Computed values

DFT-r2SCAN predicts that LaScPt2Zn in I-4m2 has a DOS within ~0.2 eV of EF of 0.675 states/eV per atom.
PBEsol+D3(BJ) predicts that BaSr3Zn2 in P4mm (-1% uniaxial strain along [001]) has a DOS within ~0.2 eV of EF of 0.805 states/eV per atom, a strain energy per atom of 0.374 meV atom⁻¹ and a uniaxial stress (tension positive) of -0.339 GPa.
DFT (LDA) predicts that GaAlAu4Mg2Ca2 in C222 (remark: doubtful) has a DOS within ~0.2 eV of EF of 0.444 states/eV per atom.
rev-vdW-DF2 gives the Mg-Au-Cu-Sn compound MgAuCuSn in F-43m a DOS within ~0.2 eV of EF of 0.301 states/eV per atom and an average band velocity magnitude at EF of 9.509 10⁵ m/s.